Computed values

Crystal, Symmetry, System, Theory, Result
rhombohedral tungsten disulfide, -, -4.5% biaxial strain in the (0001) plane, PET-OMAD-S+D3(BJ) (machine-learned potential), total energy per atom referenced to zero strain 76.01 meV atom⁻¹; average in-plane stress (σxx + σyy)/2 (tensile > 0) -17.52 GPa
cubic intermetallic YHg, Pm-3m, -2% biaxial strain in the (001) plane, PET-OMat-S (machine-learned potential), total energy per atom referenced to zero strain 4.634 meV atom⁻¹; average in-plane stress (σxx + σyy)/2 (tensile > 0) -1.356 GPa
ZrTi3O8, C2/m, +1% biaxial strain in the (001) plane, GFN1-xTB (tight binding), total energy per atom referenced to zero strain 1.438 meV atom⁻¹; average in-plane stress (σxx + σyy)/2 (tensile > 0) 2.398 GPa
rhombohedral intermetallic Co2PdNi, R-3m, -2% biaxial strain in the (0001) plane, EAM (force field), total energy per atom referenced to zero strain 10.20 meV atom⁻¹; average in-plane stress (σxx + σyy)/2 (tensile > 0) -7.067 GPa
NbSiC2, P3m1, -2% biaxial strain in the (0001) plane, PET-OMAD-S (machine-learned potential), total energy per atom referenced to zero strain 11.07 meV atom⁻¹; average in-plane stress (σxx + σyy)/2 (tensile > 0) -7.349 GPa
TiSnS4, -, "sheet, +3% biaxial strain in its plane", r²SCAN, total energy per atom referenced to zero strain 18.42 meV atom⁻¹; average in-plane stress (tensile positive) 2.489 N/m
rhombohedral PbBi2TiO6 (lead bismuth titanium oxide), R3, "+2% biaxial strain in the (0001) plane, other dimensions held", GGA-PBEsol, total energy per atom referenced to zero strain 9.255 meV atom⁻¹; average in-plane stress (σxx + σyy)/2 (tensile > 0) 5.045 GPa
SnGeSeTe, R3m, +1% uniaxial strain along [0001], GGA-PBE, total energy per atom referenced to zero strain 0.232 meV atom⁻¹; uniaxial tensile stress (negative in compression) 0.261 GPa